Simulation summary

[DFT-r2SCAN] Zr6RhSn (Pm-3), Cu substituting for Rh, 1 in 4: a = 5.528 Å, doped-site bond distance d_avg, averaged over the 12 nearest neighbours = 3.100 Å, relative change in volume per atom = 0.270 %